{"compound": "SnTiS2Se2", "space_group": "P3m1, no. 156", "method": "DFT (LDA)", "density of states within about 0.4 eV of the Fermi energy [states/eV per atom]": 0.194}
{"compound": "NiCoFe2", "space_group": "Imm2, no. 44", "system": "(100)-oriented surface, film thickness 6.2 Å", "method": "DFT (r2SCAN)", "remark": "doubtful: it includes the strain energy of another functional's geometry", "surface energy σ [J/m²]": 2.19}
{"compound": "AlGa5Ru6", "space_group": "Pmmm, no. 47", "method": "BLYP", "density of states within about 0.4 eV of the Fermi energy [states/eV per atom]": 0.796}
{"compound": "chalcopyrite GaCuSe2", "space_group": "I-42d, no. 122", "system": "(110)-oriented surface, film thickness 8.1 Å", "method": "DFT-PBE", "surface energy σ [J/m²]": 0.33}
{"compound": "PdCo3", "space_group": "Imm2, no. 44", "system": "(100)-oriented surface, film thickness 6.4 Å", "method": "DFT-PBE", "work function [eV]": 4.21}
{"compound": "Ga2InPAs2", "space_group": "Imm2, no. 44", "system": "sulfur substitutional on arsenic, 10% S-doped", "method": "AM05", "theoretical largest eigenvalue gap in the neighborhood of the Fermi level [eV]": 0.496, "theoretical occupied-unoccupied gap [eV]": 0.000}
{"compound": "ordered In2Sc0.5Al0.5YN4", "space_group": "P3m1, no. 156", "method": "PET-OMat-S (machine-learned potential)", "cell volume per atom [A^3/atom]": 15.8}
{"compound": "Co4MgCaS8", "space_group": "F-43m, no. 216", "method": "SCAN", "effective mass of electrons [m0]": 0.51}
{"compound": "SiGe3N4O2", "space_group": "P1", "method": "DFT-PBE", "cell volume per atom [A^3/atom]": 13.7}
{"compound": "ordered Ti2CTe0.5Se1.5", "space_group": "Amm2, no. 38", "method": "rev-vdW-DF2", "ρ [g/cc]": 4.739, "mean nearest-neighbor separation [Å]": 2.314, "cell length a [Å]": 5.817, "b [Å]": 5.813, "c [Å]": 12.02, "average bond length from Te to its 4 closest atoms [Å]": 2.881}
{"compound": "AgW2", "space_group": "Fmmm, no. 69", "system": "(010)-oriented surface, film thickness 4.4 Å", "method": "DFT-PBE", "surface energy σ [J/m²]": 1.82}
{"compound": "Al2In2PAs3", "space_group": "Amm2", "method": "SevenNet-l3i5 (machine-learned potential)", "cell volume per atom [A^3/atom]": 25.7}